DFT-HSE06 run on MgVO3 in #63, nickel incorporated on the vanadium sublattice (Ni_V), 25% Ni (remark: doubtful: the cells may be in different spin or electronic states, so their differences needn't come from the stated change) finished: computed widest gap in the density of states around E_F = 1.150 eV, computed electronic gap between occupied and empty levels = 0.203 eV, net magnetic moment of the simulation cell (spin only) = 3 Bohr magnetons